Si(nPr)Cl3 adsorbed on hydroxylated monoclinic HfO2(-111), with 2.3 terminal OH and 2.3 bridging OH per nm² (coverage 0.76 per nm², reacted: split into SiC3H7Cl2 (on Hf and O) and Cl (on Hf), 1 Si-Cl bond opened) was studied in HSE06-D3//r2SCAN+rVV10 (remark: not checked against measurements; other products may be lower), where its E$_{ads}$ for reactive adsorption from the gas phase (negative if exothermic) equals -2.79 eV.